According to r2SCAN+rVV10, Ba2AgHfS5 in Cmc21 has a band center ε_3p − E_F of occupied S states of -2.17 eV. According to r2SCAN+U, K3Cu2RhF9 in C2/m, no. 12 has a calculated band gap in the semiconducting spin channel of 2.13 eV. At the r²SCAN level, Gd2TiMoO8 in I-4, no. 82 shows a magnitude of e²qQ/h at the Mo site of 5.14 MHz and a highest nuclear quadrupole resonance frequency of molybdenum of 1.54 MHz. At the r2SCAN+rVV10 level, K6EuBr8 in Fm-3m, no. 225 shows a valence band edge splitting ΔE_v between spin channels of 3.95 eV and an onset of opposite-spin states above the bottom of the conduction band of 0.06 eV. According to r²SCAN, Sr2CuGa3 in Fmmm, no. 69 has a first-neighbor distance r(Cu–Ga) of 2.48 angstrom, a first-neighbor distance r(Sr–Cu) of 3.32 angstrom and a first-neighbor distance r(Sr–Ga) of 3.33 angstrom. According to r²SCAN, Sr2Zn3 in Cmcm, no. 63 has an ω_p of 4.13 eV, a root-mean-square Fermi velocity of 4.76 ×10⁵ m/s, a ρλ of 15.6 ×10⁻¹⁶ Ω m², a lowest Drude plasma frequency of 3.40 eV, a maximum plasma frequency of 4.69 eV and a ρ × λ (best axis) of 12.5 ×10⁻¹⁶ Ω m². At the r²SCAN level, Cu3FeCr8Se16 in P-4m2, no. 115 shows a cell volume per atom of 20.1 Å^3/atom. At the r²SCAN level, LaMg3P3 in R-3, no. 148 shows an effective mass of electrons of 0.61 m₀. At the r²SCAN level, Zr6MoZn in I4/mmm, no. 139 shows an electronic DOS at the Fermi energy of 0.81 per eV per atom. At the r²SCAN level, La2OSe2 in Ibam, no. 72 shows an average Bader volume of La of 20.9 Å³, an average Bader volume of O of 12.6 Å³ and an average Bader volume of Se of 34.0 Å³. At the r2SCAN+rVV10 level, LiH2SeI in Pmma, no. 51 shows a cell volume per atom of 20.8 Å^3/atom. According to GW (G0W0 from r2SCAN), K2NiF4-type Ba2ZrO4 has a calculated energy band gap of 5.20 eV.